compound & space group & system & functional & result \\
\hline
LaMgSn2 & I-42m, #121 & compare: mixture & LDA & volume V calculated within the local density approximation (LDA) 25.76 Å³/atom; E_form calculated within the LDA -0.620 eV atom⁻¹ \\
Mg3Nb2O8 & R-3m & - & r²SCAN & magnetic moment per atom 0.00 μ_B/atom \\
Ba3ZnO4 & R-3c, #167 & - & r²SCAN & degree of elongation of the equilibrium particle shape 1; particle flatness (Wulff model) 1.343; fraction of the Wulff shape covered by the predominant {hkl} family 29 %; weighted surface energy of the Wulff shape 0.69 J/m^2; E_form (5 nm NP) -2.402 eV atom⁻¹; Wadell sphericity of the Wulff polyhedron 0.94 \\
Ti2SnO6 & P-31m, #162 & - & r²SCAN+U+rVV10 & bulk elastic modulus 226 GPa \\
La2PI2 & P-3m1 & - & r²SCAN+rVV10 & density 5.29 g/cm3; ΔE vs. competing phases -53 meV per atom; atomization energy per atom 4.81 eV atom⁻¹; density of states at the Fermi level 0.35 per eV per atom \\
Ti9O2N4 & C2/m, #12 & - & r²SCAN & density 5.10 g/cm3; ΔE vs. competing phases 43 meV per atom; atomization energy per atom 6.30 eV atom⁻¹; density of states at the Fermi level 0.55 per eV per atom \\
KMnO2 & C2/m, #12 & - & r²SCAN+U & maximum local magnetic moment 3.33 μ_B; magnetisation μ0M 0.00 T; energy of the lowest non-ferromagnetic order relative to the ferromagnetic state -41 meV per magnetic atom \\
MgB2O4 & C2/c, #15 & - & the study of doping limits (r²SCAN, against HSE06's band edges) & n-type doping limit (E_CBM − EF) 3.50 eV; p-type dopability limit above the valence band edge 0.86 eV \\
ordered Cd0.25Zn0.75Te & P-4m2, #115 & - & r²SCAN+rVV10 & magnetic moment per atom 0.00 μ_B/atom \\
CaCu2Ge2 & I4/mmm, #139 & - & r²SCAN & atomic volume 17.2 Å³/atom \\
NaFe6Ge6 & P6/mmm, #191 & - & r²SCAN & magnetic moment per atom 0.00 μ_B/atom \\
Zr3O3N2 & Cmcm & interstitial F & r²SCAN, against HSE06's band edges & EC − ED 2.76 eV; defect acceptor level above the valence band edge 1.32 eV; distance of the deepest charge transition level from the closer band edge 1.32 eV \\